DFT results

Crystal & Functional & Remark & Log10 of the equilibrium constant at 25 °C \\
\hline
formation of [WOF$_3$(OH)(H$_2$O)] and H$_2$O from [WO$_2$F$_2$(H$_2$O)$_2$] and HF in aqueous solution & ωB97M-V/C-PCM//B3LYP-D4 with no outer waters & not checked against measurements, and ωB97M-V/SMD's mean absolute error on binding constants is 8.1 log units & 3.9 \\